First-principles data

r2SCAN+rVV10 predicts that Ag$_{2}$O(110)/Cu$_{3}$VSe$_{4}$(110) has an interfacial work of separation of 1.02 J m⁻², a shortest interatomic distance across the interface of 1.88 angstrom and a dipole potential step across the interface of -0.70 eV. r2SCAN+rVV10 predicts that PtSn$_{2}$(110)/LaZn(110) has an interfacial work of separation of 1.96 J m⁻², a shortest interatomic distance across the interface of 2.63 angstrom and a Φ(PtSn$_{2}$) − Φ(LaZn) of 1.43 eV. r2SCAN+rVV10 predicts that TmIn$_{3}$(110)/Bi$_{2}$Sn$_{2}$O$_{7}$(110) (remark: this method failed a lab check: work of separation) has an interfacial work of separation of 2.20 J m⁻². r2SCAN+rVV10 gives CuPd(110) on Mg-ended KMgF$_{3}$(001) (cubic perovskite type) (remark: this method failed a lab check: a work of adhesion's change between two substrates) an interfacial work of separation of 0.60 J m⁻², an interfacial work of adhesion (bounded above by 2γ of the metal) of 0.60 J m⁻² and a contact angle (CA) of 134 deg. r2SCAN+rVV10 predicts that Fd-3m ZnGa2O4(111) on Pnna BiNbO4(010) has an interfacial work of separation of 2.32 J m⁻², a shortest interatomic distance across the interface of 1.76 angstrom and a dipole potential step across the interface of 0.24 eV. r2SCAN+rVV10 predicts that VN(100)/FeGa$_{3}$(001) (remark: this method failed a lab check: work of separation) has an interfacial work of separation of 1.00 J m⁻². r2SCAN+rVV10 predicts that SrSn(111)/LaRh(010) has an interfacial work of separation of 1.14 J m⁻², a shortest interatomic distance across the interface of 2.77 angstrom and a Φ(SrSn) − Φ(LaRh) of 0.60 eV. r2SCAN+rVV10 predicts that Rh(111) on TaSi$_{2}$(0001) (C40 type) (remark: this method failed its lab check) has an interfacial work of separation of 5.40 J m⁻², an interfacial work of adhesion (bounded above by 2γ of the metal) of 5.34 J m⁻² and a contact angle (CA) of 0 deg. r2SCAN+rVV10 gives ScSi(010) on Cs₂PtCl₆(111) (remark: this method failed a lab check: work of separation) an interfacial work of separation of 1.32 J m⁻². r2SCAN+rVV10 gives I-42d CuAlTe2(001) on I-42d CdSnAs2(100), fit 2 an interfacial work of separation of 1.78 J m⁻², a shortest interatomic distance across the interface of 2.35 angstrom and a potential energy step across the interfacial dipole layer of 0.96 eV. r2SCAN+rVV10 predicts that Al(111) on Al-ended AlB$_{2}$(0001) (aluminium diboride type) has an interfacial work of separation of 1.99 J m⁻², an interfacial work of adhesion (bounded above by 2γ of the metal) of 1.99 J m⁻², a contact angle (CA) of 21 deg and an equilibrium interfacial distance d$_{0}$ of 2.35 angstrom. r2SCAN+rVV10 predicts that BaAg$_{5}$(0001)/ThNi$_{2}$(10$\bar{1}$1) has an interfacial work of separation of 2.13 J m⁻², a shortest interatomic distance across the interface of 2.55 angstrom and a Φ(BaAg$_{5}$) − Φ(ThNi$_{2}$) of 0.74 eV. r2SCAN+rVV10 predicts that CsCl(110)/hexagonal MoS$_{2}$(0001) has an interfacial work of separation of 0.27 J m⁻², a shortest interatomic distance across the interface of 3.62 angstrom and a dipole potential step across the interface of -0.34 eV. r2SCAN+rVV10 predicts that Cu$_{3}$Au(111) on Ni$_{2}$Si(100) (Co2Si type) has an interfacial work of separation of 3.00 J m⁻², an interfacial work of adhesion (bounded above by 2γ of the metal) of 3.00 J m⁻² and an equilibrium interfacial distance d$_{0}$ of 1.56 angstrom. r2SCAN+rVV10 gives P4/nmm LaOCl(001) on Immm Sr2PdO3(001) an interfacial work of separation of 0.45 J m⁻², a shortest interatomic distance across the interface of 2.96 angstrom and a dipole potential step across the interface of 0.50 eV. r2SCAN+rVV10 gives TaB$_{2}$(10$\bar{1}$1)/LaZn(110) an interfacial work of separation of 2.54 J m⁻², a shortest interatomic distance across the interface of 2.26 angstrom and a Φ(TaB$_{2}$) − Φ(LaZn) of 1.42 eV. r2SCAN+rVV10 predicts that TiGe$_{2}$(111)/Sn(100) has an interfacial work of separation of 1.11 J m⁻², a shortest interatomic distance across the interface of 2.74 angstrom and a Φ(TiGe$_{2}$) − Φ(Sn) of 0.36 eV. r2SCAN+rVV10 predicts that Ta(110) on MgAl$_{2}$O$_{4}$(001) (spinel type) (remark: this method failed a lab check: a work of adhesion's change between two substrates) has an interfacial work of separation of 0.96 J m⁻², an interfacial work of adhesion (bounded above by 2γ of the metal) of 0.96 J m⁻² and a contact angle (CA) of 132 deg. r2SCAN+rVV10 gives Pbcm TlF(100) on Pnna GeAsSe(001) an interfacial work of separation of 0.32 J m⁻², a shortest interatomic distance across the interface of 3.66 angstrom and a dipole potential step across the interface of -0.05 eV. r2SCAN+rVV10 gives TiPtSn(110)/Ag$_{2}$SiO$_{3}$(011) an interfacial work of separation of 2.66 J m⁻², a shortest interatomic distance across the interface of 1.84 angstrom and a dipole potential step across the interface of 0.61 eV. r2SCAN+rVV10 gives P63/mmc Ta4AlC3(0001) on R-3 Y6WO12(11-20) (remark: this method failed a lab check: work of separation) an interfacial work of separation of 1.39 J m⁻². r2SCAN+rVV10 predicts that Rh(100)/orthorhombic SrZrO$_{3}$(010) (remark: this method failed a lab check: work of separation) has an interfacial work of separation of 1.80 J m⁻². r2SCAN+rVV10 predicts that P6/mmm YGa2(10-11) on P63/mmc Zr(0001) has an interfacial work of separation of 2.85 J m⁻², a shortest interatomic distance across the interface of 2.80 angstrom and a Φ(YGa$_{2}$) − Φ(Zr) of -0.26 eV. r2SCAN+rVV10 gives NiAl(110) on ScN(001) (rock salt type) (remark: this method failed its lab check) an interfacial work of separation of 1.44 J m⁻², an interfacial work of adhesion (bounded above by 2γ of the metal) of 1.44 J m⁻² and a contact angle (CA) of 106 deg.